Mo₁₃Ta₃ (Amm2) by DFT (r2SCAN) => electrons per atom (filled shells, Ta 5d) 3.9, band centre from the Fermi level (filled shells, Ta 5d) -2.57 eV, electrons per atom (filled shells, Mo 4d) 5.2, band centre from the Fermi level (filled shells, Mo 4d) -2.71 eV